We ran PBEsol ΔSCF on r2SCAN+rVV10 geometries on a Hf atom (in C6H17HfN2O; bonded to 2 N and O, and to 2 O of the surface) of the adsorbed product of the step O-Hf(NEtMe)3* + H2O → O-Hf(NEtMe)2(OH)* + HNEtMe (earlier: Hf(NEtMe)4 binds at O-H and loses NEtMe as HNEtMe) on surface-hydroxylated m-HfO$_{2}$($\bar{1}$11) (2.3 OH_t and 2.3 OH_br per nm²) (adsorbed at an areal density of 0.76/nm²) (remark: its lab check passed, but had no case like this; its calibration, in a metal, may not carry over; the product may have lower forms; less sure for a transition metal in a compound) and found that its core-level Hf 4f7/2 binding energy (from the vacuum level of the adsorbate-free surface, calibrated to one measured line) is 20.49 eV. We ran HSE06 ΔSCF on r2SCAN+rVV10 geometries on a Hf atom (in Cl3H2HfO3Si; bonded to 3 O, and to 2 O of the surface) of the adsorbed product of the step Hf-O-H* + SiCl4 → Hf-O-SiCl3* + HCl (earlier: HfCl4 binds at O-H and loses Cl as HCl, then H2O replaces the grafted group's Cl with OH, releasing HCl (three times)) on α-cristobalite SiO2(101) with 4.9 single silanols per nm² (coverage 0.61 per nm²) (remark: its lab check passed, but had no case like this; its calibration, in a metal, may not carry over; the product may have lower forms; less sure for a transition metal in a compound) and found that its core-level Hf 4f7/2 binding energy (from the vacuum level of the adsorbate-free surface, calibrated to one measured line) is 23.00 eV.